Calculated properties

* SiH₄* → SiH₃* + H* on the Si-terminated NiSi₂(111) surface: harmonic transition-state theory on r²SCAN+rVV10//rev-vdW-DF2 (remark: the same calculation in rev-vdW-DF2 missed its lab check on barriers) log₁₀ of the forward rate constant kf (s⁻¹) at 200 °C 4.3, log₁₀ of the forward rate constant kf (s⁻¹) at 300 °C 5.6, log₁₀ of the forward rate constant kf (s⁻¹) at 400 °C 6.5, log10 of the reverse rate constant in s⁻¹ at 300 °C, per site at unit coverages -1.8, common logarithm of the reaction probability per molecule striking the surface from the gas at 300 °C -6.6
* reaction Ru(C2H4)Cp(CO)2* → RuCp(CO)2* + C2H4* on Ru(0001): harmonic transition-state theory on rev-vdW-DF2 (remark: this method missed its lab check on barriers; the barrier may be far too high, as the path may not begin at the reactant's lowest pose) log₁₀ of the forward rate constant kf (s⁻¹) at 200 °C -0.1, log₁₀ of the forward rate constant kf (s⁻¹) at 300 °C 2.1, log₁₀ of the forward rate constant kf (s⁻¹) at 400 °C 3.6, log10 of the reverse rate constant in s⁻¹ at 300 °C, per site at unit coverages 1.1
* acac ligand loss from AlH(acac)* to give AlH* and acac* on RhAl(110) with Al/Rh termination, acac: acetylacetonate: harmonic transition-state theory on r²SCAN+rVV10//rev-vdW-DF2 (remark: the same calculation in rev-vdW-DF2 missed its lab check on barriers; the saddle has no imaginary mode on a rigid slab; DFT didn't follow the whole path) log₁₀ of the forward rate constant kf (s⁻¹) at 200 °C -12.5, log₁₀ of the forward rate constant kf (s⁻¹) at 300 °C -8.4, log₁₀ of the forward rate constant kf (s⁻¹) at 400 °C -5.5, log10 of the reverse rate constant in s⁻¹ at 300 °C, per site at unit coverages 6.6
* CH₂CHN* dissociation to CHCHN* + H* on the NiAl(110) surface exposing both Al and Ni: harmonic transition-state theory on optB88-vdW//rev-vdW-DF2 (remark: the same calculation in rev-vdW-DF2 missed its lab check on barriers) log₁₀ of the forward rate constant kf (s⁻¹) at 200 °C 5.2, log₁₀ of the forward rate constant kf (s⁻¹) at 300 °C 6.6, log₁₀ of the forward rate constant kf (s⁻¹) at 400 °C 7.6, log10 of the reverse rate constant in s⁻¹ at 300 °C, per site at unit coverages 8.3
* CH₂C(O)CHC(C)O + O → CHC(O)CHC(C)O + OH reaction with all species adsorbed on Mo(111): harmonic transition-state theory on rev-vdW-DF2 (remark: this method missed its lab check on barriers) lg(kf/s⁻¹) at 200 °C, site-normalised, unit coverages -0.9, lg(kf/s⁻¹) at 300 °C, site-normalised, unit coverages 1.6, lg(kf/s⁻¹) at 400 °C, site-normalised, unit coverages 3.3, log10 of the reverse rate constant in s⁻¹ at 300 °C, per site at unit coverages 7.5
* CH₂CH* dissociation into CH₂* and CH* on Co(0001): harmonic transition-state theory on rev-vdW-DF2 (remark: this method missed its lab check on barriers) log₁₀ of the forward rate constant kf (s⁻¹) at 200 °C 5.3, log₁₀ of the forward rate constant kf (s⁻¹) at 300 °C 6.6, log₁₀ of the forward rate constant kf (s⁻¹) at 400 °C 7.6, log10 of the reverse rate constant in s⁻¹ at 300 °C, per site at unit coverages 6.4
* the reaction acac* + H2O* → Hacac* + OH* on Rh(111), Hacac: acetylacetone (enol), acac: acetylacetonate: harmonic transition-state theory on r²SCAN+rVV10//rev-vdW-DF2 (remark: the same calculation in rev-vdW-DF2 missed its lab check on barriers; the saddle is mainly another motion than the bond's breaking; the slab's lower magnetic state isn't used) lg(kf/s⁻¹) at 200 °C, site-normalised, unit coverages 8.5, lg(kf/s⁻¹) at 300 °C, site-normalised, unit coverages 8.9, lg(kf/s⁻¹) at 400 °C, site-normalised, unit coverages 9.1, log10 of the reverse rate constant in s⁻¹ at 300 °C, per site at unit coverages 10.6
* the reaction HN(CH3)2* → N(CH3)2* + H* on Co/Si-terminated CoSi(100): harmonic transition-state theory on rev-vdW-DF2 (remark: this method missed its lab check on barriers) log₁₀ of the forward rate constant kf (s⁻¹) at 200 °C 2.7, log₁₀ of the forward rate constant kf (s⁻¹) at 300 °C 4.5, log₁₀ of the forward rate constant kf (s⁻¹) at 400 °C 5.7, log10 of the reverse rate constant in s⁻¹ at 300 °C, per site at unit coverages 4.7, common logarithm of the reaction probability per molecule striking the surface from the gas at 300 °C -0.6